Within LDA, neutral Sn on the Si site (site 4 of 5) in C3Ge3Si5Sn (space group Pmm2, no. 25) (48-atom cell) is found to have a density of states within about 0.4 eV of the Fermi energy of 0.105 states/eV per atom. Substitutional Pt on the Fe site in full-Heusler Co2FeSi (12.5% Pt) was studied in LDA, where its density of states within about 0.4 eV of the Fermi energy equals 1.144 states/eV per atom, its degree of spin polarisation around E_F equals -61.50 %, its total spin magnetic moment of the cell equals 35.99 μ_B and its largest local magnetic moment (spin contribution) equals 2.578 μ_B. Within PBEsol, B2FeTa2 (space group P4/mbm, no. 127) is found to have a density of states within about 0.4 eV of the Fermi energy of 0.466 states/eV per atom, a degree of spin polarisation around E_F of 39.59 % and a largest local magnetic moment (spin contribution) of 1.546 μ_B. Within PBEsol, neutral Hf on the Ta site in a sheet of Hf2Se6Ta (36-atom cell) is found to have a density of states within about 0.4 eV of the Fermi energy of 0.311 states/eV per atom. Within rVV10, substitutional Hf on the Ga site in Co2FeGa (space group Fm-3m, no. 225) (25% Hf) is found to have a density of states within about 0.4 eV of the Fermi energy of 0.602 states/eV per atom, a degree of spin polarisation around E_F of -36.50 %, a total spin magnetic moment of the cell of 20.45 μ_B and a largest local magnetic moment (spin contribution) of 2.894 μ_B. Within r²SCAN, Pt substituting for Fe in FeIr7 (space group I4/mmm) (1 in 4) is found to have a density of states within about 0.4 eV of the Fermi energy of 0.844 states/eV per atom, a degree of spin polarisation around E_F of 1.64 % and a largest local magnetic moment (spin contribution) of 3.317 μ_B. Within HSE06, substitutional Bi on the Si site (9-fold site) in LaNi6Si4 (space group P-6m2, no. 187) (1 in 12) is found to have a density of states within about 0.4 eV of the Fermi energy of 0.423 states/eV per atom. Within LDA, ordered NiSi0.5Ge0.5 (space group P2_1, no. 4) is found to have a density of states within about 0.4 eV of the Fermi energy of 0.420 states/eV per atom. Within LDA, a neutral Nb vacancy (next to 4 S and 2 Se) in NbMoS2Se2 (space group Imm2) (24-atom cell) is found to have a density of states within about 0.4 eV of the Fermi energy of 0.275 states/eV per atom. Within optB88-vdW, AlRh4TiZn2 (space group P4/mmm, no. 123) is found to have a density of states within about 0.4 eV of the Fermi energy of 0.263 states/eV per atom. Within HSE06, substitutional Zn on the Pt site in Al4Pt3Rh (space group R3, no. 146) (1 in 12) is found to have a density of states within about 0.4 eV of the Fermi energy of 0.296 states/eV per atom. Within PBEsol, Cd6SSe5 (space group Cmmm) is found to have a density of states within about 0.4 eV of the Fermi energy of 0.326 states/eV per atom. Within r²SCAN+rVV10, substitutional Fe on the Co site in Co8RhS8 (space group I4/mmm, no. 139) (1 in 16) is found to have a density of states within about 0.4 eV of the Fermi energy of 0.470 states/eV per atom. Within GAM, a neutral vacancy on the Co sublattice (next to 10 Co and 2 Rh) in Co8Rh (space group I4/mmm, no. 139) (27-atom cell) is found to have a density of states within about 0.4 eV of the Fermi energy of 1.075 states/eV per atom, a degree of spin polarisation around E_F of -75.22 %, a total spin magnetic moment of the cell of 43.5 μ_B and a largest local magnetic moment (spin contribution) of 1.872 μ_B. Within PBEsol, osbornite (titanium mononitride) is found to have a density of states within about 0.4 eV of the Fermi energy of 0.397 states/eV per atom. Hg substituting for Al in BaLaAl2Ge2 (space group P-3m1) (1 in 8) was studied in vdW-DF-cx, where its density of states within about 0.4 eV of the Fermi energy equals 0.451 states/eV per atom. IrZnGa4 (space group I4/mcm) was studied in PBEsol, where its density of states within about 0.4 eV of the Fermi energy equals 0.418 states/eV per atom. Within HSE06, neutral Cu on the In site in Cu9In2Ti (space group C2/m, no. 12) (36-atom cell) is found to have a density of states within about 0.4 eV of the Fermi energy of 0.398 states/eV per atom. Ni2In3 (space group P-3m1) was studied in vdW-DF2, where its density of states within about 0.4 eV of the Fermi energy equals 0.446 states/eV per atom. Within r²SCAN, substitutional Ga on the Ge site in Cr3Ge (space group Pm-3n, no. 223) (12.5% Ga) is found to have a density of states within about 0.4 eV of the Fermi energy of 0.708 states/eV per atom. Substitutional Fe on the Ru site (site 1 of 2) in Al5RhRu4 (space group P4/mmm, no. 123) (1 in 16) was studied in r²SCAN, where its density of states within about 0.4 eV of the Fermi energy equals 0.545 states/eV per atom, its degree of spin polarisation around E_F equals -6.04 %, its total spin magnetic moment of the cell equals 3.495 μ_B and its largest local magnetic moment (spin contribution) equals 2.902 μ_B. Within HSEsol, substitutional Ir on the Al site in 211 MAX phase AlCTi2 (1 in 8) is found to have a density of states within about 0.4 eV of the Fermi energy of 0.373 states/eV per atom. Within HSE06, Al4Ge2Y3 (space group P31m, no. 157) is found to have a density of states within about 0.4 eV of the Fermi energy of 0.333 states/eV per atom. Within HSE06, substitutional Co on the Cu site in CuPt7 (space group Fm-3m, no. 225) (1 in 4) is found to have a density of states within about 0.4 eV of the Fermi energy of 0.696 states/eV per atom, a degree of spin polarisation around E_F of -14.85 %, a total spin magnetic moment of the cell of 11.97 μ_B and a largest local magnetic moment (spin contribution) of 2.550 μ_B. Substitutional Zn on the Pt site (site 1 of 4) in CoNi3Pt4Si8 (space group Pm, no. 6) (1 in 8) was studied in PBEsol, where its density of states within about 0.4 eV of the Fermi energy equals 0.277 states/eV per atom. Substitutional Pd on the Ge site in Cu2GeS3 (copper germanium sulfide) (space group Cm, no. 8) (1 in 5) was studied in rev-vdW-DF2, where its density of states within about 0.4 eV of the Fermi energy equals 0.304 states/eV per atom. Within PBEsol, substitutional Rh on the Co site (site 2 of 3) in Co5Ir2 (space group R-3m, no. 166) (20% Rh) is found to have a density of states within about 0.4 eV of the Fermi energy of 1.358 states/eV per atom, a degree of spin polarisation around E_F of -17.88 %, a total spin magnetic moment of the cell of 6.985 μ_B and a largest local magnetic moment (spin contribution) of 1.667 μ_B. Within PBEsol, substitutional Li on the Pd site in Cu3Au-type Cu3Pd (1 in 8) is found to have a density of states within about 0.4 eV of the Fermi energy of 0.343 states/eV per atom. Within rVV10, substitutional Na on the Zr site in 1T-zirconium ditelluride (space group P-3m1, no. 164) (1 in 9) is found to have a density of states within about 0.4 eV of the Fermi energy of 0.401 states/eV per atom. Within HSE12s, Pd7Te (space group Fm-3m, no. 225) is found to have a density of states within about 0.4 eV of the Fermi energy of 0.921 states/eV per atom. TaS2 (tantalum(IV) sulfide) (space group R-3m, no. 166) was studied in rev-vdW-DF2, where its density of states within about 0.4 eV of the Fermi energy equals 0.455 states/eV per atom. Neutral Gd on the In site in Au2GdIn (space group Fm-3m, no. 225) (32-atom cell) was studied in PBEsol, where its density of states within about 0.4 eV of the Fermi energy equals 0.625 states/eV per atom, its degree of spin polarisation around E_F equals -34.25 %, its total spin magnetic moment of the cell equals 63.67 μ_B and its largest local magnetic moment (spin contribution) equals 6.996 μ_B.